First-principles data

1. atomic Cl adsorbed on Si-terminated C49-TiSi2(021) (axes a < c < b): RPBE//rev-vdW-DF2 (remark: the same calculation in rev-vdW-DF2 missed its lab check on binding energies) harmonic ΔG_ads at 200 °C, 10 Pa -2.22 eV, harmonic ΔG_ads at 300 °C, 10 Pa -2.01 eV, harmonic ΔG_ads at 400 °C, 10 Pa -1.80 eV
2. diamond cubic Si [Fd-3m], interstitial C next to interstitial H, charge +1, Cs symmetry, local vibrational mode: the highest of 7, mainly a stretch of C-H: HSE06 at r²SCAN's lattice vibrational wavenumber in the harmonic approximation using a cell with 64 sites and a single k point 2994 cm^-1
3. near-interfacial V_O in an amorphous HfO2/In3GaZn2O8 bilayer, both layers amorphous, 1.7 Å into the amorphous In3GaZn2O8 from interface 1, at a site bonded to 1 Ga + 2 In + 1 Zn: TASK (remark: one site in one model; a nearby site is lower; a lower state of another sort isn't counted; a lower structure may be missing; the same calculation in HSE06 missed its lab check) E(+2/0) − E_V, with E_V of amorphous In3GaZn2O8 1.06 eV
4. the gas-phase reaction HfCp2Cl2 + cyclo[OSiH2OSiH2OSiH2] → Hf(OSiH2OSiH2OSiH2Cl)Cp2Cl, second reactant: a molecular model of a siloxane ring of three Si; surface modeled: silica: PBE0-D3(BJ)//ωB97X-D3(BJ) (remark: not checked against measurements) ΔH_rxn at 298 K -10.6 kJ mol⁻¹